Q: What does r2SCAN+U+rVV10 shifted to the HSE06 gap give for C2H14F2Fe2N2O10S2 in P-1, triclinic?
A: The n at 589 nm along the indicatrix axis 7° from the crystallographic c axis is 1.60, the n(589 nm) nearly ⊥ bc is 1.61 and the refractive index at 589 nm for light polarized at 12° to b is 1.62.